With DFT (PBEsol), we obtain for PtIr in I4$_1$/amd a V/N of 15 Å3/atom.

Calculations on PtPd$_2$V$_3$ in P4/mmm (uniaxial strain ε = +1.6% along [110]) with DFT (r2SCAN) yield a V/N of 14 Å3/atom.

With r²SCAN+D3(BJ), we obtain for C4H6 in C2/m (-1.5% biaxial strain in the (001) plane) (remark: doubtful) a V/N of 9 Å3/atom.

With PBEsol+D3, we obtain for Cd3ZnS4 in R-3m (at 12 GPa) a V/N of 17 Å3/atom.